{"formula": "IrF4", "sg": "Fdd2", "case": "(100) surface, 7.0 Å film", "xc": "DFT-PBEsol", "ionization potential [eV]": 7.4}